First-principles data

MgScIrPt [P4mm], Zn substitutional on Mg, substitution level 1/8
functional: PBEsol
substitution energy: 0.41 eV

Au4Ag3In2 [C2/m], (0 0 1) surface, 8.4 Å thick film
functional: PET-MAD-S 1.6 (machine-learned potential)
surface energy: 0.92 J/m²